Calculated properties

formula  symmetry  system  theory  workfunction [eV]
AuZn5(010) slab  P2_1/m  film thickness 12.0 Å  DFT-HSE06  3.9